{"compound": "amorphous SiO2 with 4.1 OH per nm²", "system": "reaction O-H* + SiMe3(NMe2) → O-SiMe3* + HNMe2 (first ligand exchange), 1.45 nm² cell", "method": "ωB97M-V//r²SCAN+rVV10 with a CCSD(T) cluster correction", "remark": "r2SCAN+rVV10 missed its lab check on barriers; a barrierless path may exist; a higher saddle may lie on the way; one patch of a glass that a learned potential made; the saddle covers only a later part of the step; the saddle covers only part of the step", "reverse barrier (from the adsorbed products) [eV]": 0.88}
{"compound": "H-covered 2×2 AlN(0001) with adsorbed N adatoms", "system": "reaction Mg(C5H5)2(g) + H* → MgC5H5* + C5H6(g) (exchange with a surface group; the molecule's C atom bonds to the surface group's H atom, and the rest of the molecule stays on the surface) at a surface N adatom, 1.00 nm² cell", "method": "RPBE//r²SCAN+rVV10", "remark": "not checked against measurements; a higher saddle may lie on the way; the saddle covers only a later part of the step; the saddle covers only part of the step", "reverse barrier (from the adsorbed products) [eV]": 0.86}
{"compound": "Si0.5Ge0.5(100)(2×1) with two H per dimer (one on each atom)", "system": "etch step (*Si)Ge(OH)3 + H2O(g) + H2O(g) → *SiH + Ge(OH)4(g) + H2O(g) (H2O breaking the last Ge-Si back bond, with a second H2O as the proton's relay; once the site has reacted with 2 H2O), at the Ge that starts bonded to O at 1.78, O at 1.79, O at 1.80 and Si at 2.39 Å, whose 2.39 Å bond breaks, 1.22 nm² cell", "method": "rev-vdW-DF2//r²SCAN+rVV10", "remark": "r2SCAN+rVV10 missed its lab check on barriers; a lower path may exist; may include the relief of strain in an etched pit; one random arrangement of the alloy", "reverse barrier (from the adsorbed products) [eV]": 1.52}
{"compound": "Si(110), with one H on each top Si atom", "system": "etch step (*Si)SiCl3 → *SiCl + SiCl2(g) (SiCl2 leaving; once the site has reacted with 2 HCl), 1.25 nm² cell", "method": "r²SCAN+rVV10", "remark": "this method missed its lab check on barriers; a higher saddle may lie on the way; a lower path may exist; may include the relief of strain in an etched pit; other bonds change too", "reverse barrier (from the adsorbed products) [eV]": 1.58}